First-principles data

According to r²SCAN, BaRu(BO₃)₂ (R3̄) has a 2p-projected electron count per O site in the occupied bands of 4.9 and a barycentre of the filled part of the O 2p band referenced to the valence band edge Ev of -4.74 eV.